Calculated properties

crystal & space group & functional & result \\
\hline
monoclinic Ag$_3$Cd$_2$Cl$_8$ & C2/m, no. 12 & r²SCAN+rVV10 & Ag 4d orbital occupancy per atom 9.8; occupied Ag 4d band center relative to the valence band maximum -2.32 eV; Cd 4d orbital occupancy per atom 10; occupied Cd 4d band center relative to the valence band maximum -7.57 eV; Cl 3p orbital occupancy per atom 5.6; occupied Cl 3p band center relative to the valence band maximum -2.65 eV \\
monoclinic CsSbS$_6$ & P2$_1$/c, no. 14 & r²SCAN+rVV10 & Cs 5p orbital occupancy per atom 6.0; occupied Cs 5p band center relative to the valence band maximum -7.90 eV; Sb 5s orbital occupancy per atom 1.8; occupied Sb 5s band center relative to the valence band maximum -8.10 eV; Sb 5p orbital occupancy per atom 2.5; S 3p orbital occupancy per atom 4.3 \\
monoclinic C$_8$H$_{20}$Br$_4$N$_2$Pb & P2$_1$/c, no. 14 & r²SCAN+rVV10 & Pb 6p orbital occupancy per atom 1.2; occupied Pb 6p band center relative to the valence band maximum -2.70 eV; C 2p orbital occupancy per atom 2.9; occupied C 2p band center relative to the valence band maximum -4.70 eV; Br 4p orbital occupancy per atom 5.5; occupied Br 4p band center relative to the valence band maximum -1.65 eV \\
tetragonal La$_2$Au$_3$Sn$_6$ & I4mm, no. 107 & r2SCAN & Sn 5s orbital occupancy per atom 1.5; barycentre of the filled part of the Sn 5s band referenced to the Fermi energy -7.35 eV; Sn 5p orbital occupancy per atom 2.7; barycentre of the filled part of the Sn 5p band referenced to the Fermi energy -2.91 eV \\
C16H16BLiO20 & I-4 & r²SCAN+rVV10 & O 2p orbital occupancy per atom 4.6; occupied O 2p band center relative to the valence band maximum -3.70 eV \\
La2CoPtGe4 & Amm2 & r2SCAN & Pt 5d orbital occupancy per atom 8.9; barycentre of the filled part of the Pt 5d band referenced to the Fermi energy -4.10 eV; Ge 4s orbital occupancy per atom 1.4; barycentre of the filled part of the Ge 4s band referenced to the Fermi energy -8.85 eV; Ge 4p orbital occupancy per atom 2.8; barycentre of the filled part of the Ge 4p band referenced to the Fermi energy -3.18 eV \\
BaEr2NiO5 & Immm & r²SCAN+U & O 2p orbital occupancy per atom 5.1; occupied O 2p band center relative to the valence band maximum -2.56 eV \\
orthorhombic Ca$_2$PdF$_6$ & Cmce, no. 64 & r2SCAN & Pd 4d orbital occupancy per atom 8.4; occupied Pd 4d band center relative to the valence band maximum -1.28 eV; F 2p orbital occupancy per atom 5.7; occupied F 2p band center relative to the valence band maximum -4.27 eV \\